Task: estimate the DFT-HSE06 result for the (100) surface of TiAgAl2 (I-4m2) (7.8 Å film).
Answer: theoretical band gap 0.00 eV

Q: What does DFT-r2SCAN give for Al₃GaO₄ (C2, No. 5)?
A: The bulk modulus is 110 GPa.

Q: What does MS0 give for BeAg₂SnSe₄ (I-42m, No. 121)?
A: The volume is 24.3 Å³/atom.

Q: What does SG4 give for the (100) surface of Mg5HfAu6 (C2/m) (7.0 Å film)?
A: The density of states within about 0.2 eV of the Fermi level is 0.446 states/eV per atom.

Task: estimate the DFT-r2SCAN result for the (11-20) surface of SnC (R-3m) (7.1 Å film).
Answer: mean distance to the nearest neighbour 1.812 Å, distance between the film's outermost nuclei 5.791 Å and shortest distance between two atoms 1.297 Å

Q: What does r2SCAN+SOC give for a (100)-oriented surface of BaCa (P4/nmm, No. 129) (thickness t = 14.0 Å)?
A: The density of states within about 0.2 eV of the Fermi level is 1.274 states/eV per atom.

Q: What does OFR2 give for Re on the Mo site in ZrWMo₂S₈ (P-6m2, No. 187) (1 in every 6 substituted)?
A: The density of states within about 0.4 eV of the Fermi level is 0.265 states/eV per atom.

Task: estimate the DFT-HSE06 result for a (010)-oriented surface of MgCd₃HgTe₅ (Cm, No. 8) (thickness t = 6.9 Å).
Answer: theoretical smallest direct gap 2.234 eV

Q: What does GAM give for LaRhIn₂ (Cmcm, No. 63)?
A: The density of states within about 0.4 eV of the Fermi level is 0.522 states/eV per atom.

Task: estimate the DFT-HSE06 result for a neutral Mg antisite on the Pb site (site 1 of 2) in MgPb₄Se₅ (C2/m, No. 12) (supercell of 30 atoms).
Answer: theoretical widest gap near the Fermi level 1.234 eV and theoretical gap between filled and empty levels 1.234 eV

Q: What does DFT-r2SCAN give for In₅P₄As (I-4, No. 82)?
A: The lattice constant a is 9.399 Å and the lattice constant c is 5.945 Å.

Task: estimate the BEEF-vdW result for KLaTi₂O₆ (Imm2, No. 44).
Answer: theoretical widest gap near the Fermi level 2.019 eV and theoretical gap between filled and empty levels 2.019 eV

Q: What does r2SCAN0 give for Cd substituting for Sc in ScNi2AsO6 (R3) (1 in 4)?
A: The net spin moment of the cell is 1 μB and the largest spin moment on one atom is 1.767 μB.

Q: What does MACE-MPA-0+D3(BJ) (machine-learned potential) give for a two-dimensional structure of SbSeO (C2, No. 5) (thickness 1 layer) (remark: doubtful)?
A: The cleavage energy is 0.59 J/m2.

Q: What does MS-B86bl give for SrLaPt₂P₂ (P-3m1, No. 164) (remark: doubtful: it includes the strain energy of another functional's geometry)?
A: The formation energy is -1.24 eV/atom.

Task: estimate the DFT-r2SCAN result for AgSbTe₂ (I4₁/amd, No. 141) (remark: doubtful: the k-mesh, or the interpolation on it, may be too coarse).
Answer: lattice constant a 8.660 Å and lattice constant c 12.13 Å

Task: estimate the HSE12 result for a (110)-oriented surface of Mg₄Ga₂N (I4₁/amd, No. 141) (thickness t = 6.0 Å) (remark: doubtful: it includes the strain energy of another functional's geometry).
Answer: surface energy 1.23 J/m2

Q: What does DFT (LDA) give for Sb substituting for Se (3-fold site) in V2Se3 (P21/m) (1 in 18) (remark: doubtful: it includes the strain energy of another functional's geometry)?
A: The substitution energy is 1.75 eV.

Task: estimate the DFT-PBEsol result for Mg₆SeS₅ (Pm, No. 6).
Answer: volume 23.1 Å³/atom

Q: What does r2SCAN+SOC give for SrCaIrPtSn₄ (Amm2, No. 38) (remark: doubtful: it includes the strain energy of another functional's geometry)?
A: The energy of mixing from Sr2IrPtSn4 and Ca2IrPtSn4 in the Amm2 structure is 4.396 meV/atom.

Task: estimate the rev-vdW-DF2 result for Ta substituting for Nb in MgNb2Ir2 (P4/mbm) (1 in 12).
Answer: density of states within about 0.4 eV of the Fermi level 0.622 states/eV per atom

Task: estimate the DFT-r2SCAN result for HfNi₁₁P (C2/m, No. 12).
Answer: lattice constant a 4.560 Å, lattice constant b 11.34 Å and lattice constant c 5.979 Å

Task: estimate the DFT-PBEsol result for a (010)-oriented surface of PtSbSe (Pmn2₁, No. 31) (thickness t = 5.2 Å) (remark: doubtful).
Answer: density of states within about 0.2 eV of the Fermi level 0.509 states/eV per atom

Task: estimate the HISS+SOC result for CaAg3In (I4mm).
Answer: theoretical band gap 0.00 eV